DFT results

AlBN2 (Pmc21), Hg on the Al site, doped with 25% mercury
functional: PBE+rVV10L
remark: doubtful: the moment doesn't fit the electron count, so bands are partly filled on this k-mesh
total spin magnetic moment of the cell: 0.862 μB
largest on-site spin moment: 0.196 μB

CoCO3 (R-3c), Cu substituting for Co, 1 in 8
functional: PBE
total spin magnetic moment of the cell: 3.905 μB
largest on-site spin moment: 2.627 μB

hexagonal BaI2, Se on the I site (4-fold site), doped with 16.7% selenium
functional: r2SCAN
total spin magnetic moment of the cell: 1 μB
largest on-site spin moment: 0.377 μB

ScCdInO4 (R3m), neutral missing Cd atom, 28-atom simulation cell
functional: PBEsol
total spin magnetic moment of the cell: 1.999 μB
largest on-site spin moment: 0.377 μB